Computed values

[DFT-r2SCAN] perovskite KZnF3 (space group Pm-3m), +2.4% biaxial strain in the (110) plane, other dimensions held (remark: doubtful): hole mass (harmonic mean over directions) = 1.199 m_e
[DFT-HSE06] CoNiAlSi2 (space group P2/c, No. 13): theoretical band gap = 0.0 eV
[DFT-PBEsol] K2ZrTaO6 (space group Fm-3m, No. 225): volume = 14 Å³/atom
[DFT-PBEsol] K2AlGaS4 (space group C2): shear modulus (Hill average) = 6.65 GPa, Young's modulus (Hill average) = 17.62 GPa, Poisson's ratio (Hill average) = 0.325, longitudinal speed of sound in a polycrystal = 3.493 km/s, transverse speed of sound in a polycrystal = 1.778 km/s
[GFN1-xTB (tight binding)] In3Al3P4As2 (space group P3m1, No. 156), +1% biaxial strain in the (0001) plane: energy relative to the unstrained cell = 1.545 meV/atom, mean in-plane stress, positive in tension = 1.104 GPa
[r2SCAN-L] ordered Rb0.5Na0.5CuH2 (space group F-43m, No. 216): theoretical band gap = 1.8 eV
[MACE-MPA-0 (machine-learned potential)] Re3HfS4Te4 (space group R3m, No. 160): formation energy = -0.6 eV/atom
[DFT-HSE06] AlIr2Cu21 (space group P2/m, No. 10): density of states within about 0.4 eV of the Fermi level = 0.252 states/eV per atom
[DFT-PBEsol] NaGaCr2O8 (space group C2/m, No. 12): theoretical smallest direct gap = 2.186 eV
[mTASK] MnNiTe2O8 (space group P-3m1, No. 164), on the lattice of MnNiSe2O8: theoretical band gap = 2.3 eV
[PET-OMAD-S (machine-learned potential)] ordered Ti3Sc0.5In0.5N (space group P4/mmm, No. 123): elastic constant C44 = 67.85 GPa, Poisson's ratio (Hill average) = 0.321, longitudinal speed of sound in a polycrystal = 6.408 km/s, transverse speed of sound in a polycrystal = 3.287 km/s, elastic Debye temperature = 449.3 K
[DFT-HSE06] Ta5Mo2 (space group R-3m): theoretical band gap = 0.0 eV
[PET-OMat-S (machine-learned potential)] Rb3NbSe2Te2 (space group Fmm2, No. 42): lowest optical phonon at the zone centre (negative if imaginary) = 28.87 cm⁻¹
[DFT-PBEsol] CaYAg2Sn2 (space group P-3m1, No. 164): lowest optical phonon at the zone centre (negative if imaginary) = -56.26 cm⁻¹
[DFT-r2SCAN] Cu2ZnGeTe4 (space group Ama2, No. 40), -0.75% uniaxial strain along [010]: lattice constant a = 8.529 Å, lattice constant b = 8.467 Å, lattice constant c = 12.02 Å, density = 5.937 g/cm³, mean distance to the nearest neighbour = 2.573 Å, shortest distance from Zn to its first shell of neighbours = 2.617 Å [experimental value: unstrained Cu2ZnGeTe4 (stannite, I-42m): density = 6.067 g/cm³ (300 K, X-ray)]
[DFT-HSE06] ScAlTa2O8 (space group I-4, No. 82) (remark: doubtful: it includes the strain energy of another functional's geometry): formation energy = -3.1 eV/atom